Computed values

| crystal | space group | method | density of states effective mass for electrons [m_e] | effective conduction band density of states (300 K) [per cm³] | spacing of the two lowest CBs [eV] | hole effective mass m_h* [m_e] | m_h* (DOS) [m_e] | effective density of states for holes at T = 300 K [per cm³] |
|---|---|---|---|---|---|---|---|---|
| Li3(N2H4)(BH4)3 | P21 | r2SCAN meta-GGA | 0.98 | 2.4e+19 | 0.25 | 5.8 | 4.4 | 2.3e+20 |